IrSiTe3 (R-3), interstitial H by the study of a defect (r²SCAN+rVV10, against HSE06's band edges) => formation energy of the defect with the Fermi level at mid-gap, under growth conditions that favour it 1.39 eV
hexagonal Mg2IrSi (#194) by r2SCAN meta-GGA => net magnetic moment μ 0.00 Bohr magnetons per atom
orthorhombic Th3W4N12 (#38) by r2SCAN meta-GGA => E_f -1.03 eV atom⁻¹
monoclinic Ta2Te2O11 (#15), neutral vacant O site, O-rich chemical potentials by r2SCAN meta-GGA => formation enthalpy 2.34 eV
Zn2FeRu(P2O7)2 (P-1), (110) surface by r2SCAN meta-GGA (remark: on (110), next to Ru) => r2SCAN final-state (FS) energy of H2 split into neighbouring adsorbates -0.76 eV
trigonal Hf2Zr3N4 (#164), (10-13) surface by RPBE => RPBE ΔE_ads(*H) -1.27 eV
tetragonal LiZnSiPN4 (#82) by DD-r²SCANH with spin-orbit coupling => theoretical band gap Eg 5.67 eV
Ag3VSe4 (P-43m) by r2SCAN meta-GGA => net magnetic moment μ 0.00 Bohr magnetons per atom
alpha-FePO4 by HSE06 hybrid DFT => theoretical band gap Eg 4.25 eV
rhombohedral Pd4TlAs2 (#166) by r2SCAN meta-GGA => cell volume per atom 19.4 Å^3/atom
orthorhombic SrZn3Al2 (#62) by r2SCAN meta-GGA => theoretical band gap Eg 0.00 eV
HfTa7O20 (P1) by HSE06 hybrid DFT => theoretical band gap Eg 1.71 eV